Calculations on Si (space group Fd-3m) (in hydrostatic tension) with PBEsol yield a hydrostatic tensile stress (at 12% mean linear strain) of 14.7 GPa, a hydrostatic tensile stress (at 14% mean linear strain) of 14.9 GPa, a hydrostatic tensile stress (at 16% mean linear strain) of 14.9 GPa and a hydrostatic tensile stress (at 18% mean linear strain) of 14.6 GPa.
With RPBE, we obtain for AlN (space group P63mc) (wurtzite structure, in hydrostatic tension) a hydrostatic tensile stress (at 12% mean linear strain) of 31.6 GPa and a hydrostatic tensile stress (at 13% mean linear strain) of 32.0 GPa.